Calculated properties

At the r2SCAN meta-GGA level, Os_Si in Ti5Si3 in No. 193 shows an atomic magnetic moment of osmium of 0 μ_B, a relaxation volume of 2.9 Å3, a shortest Os-Ti interatomic distance of 2.61 Å and a shortest Os-Si interatomic distance of 2.82 Å.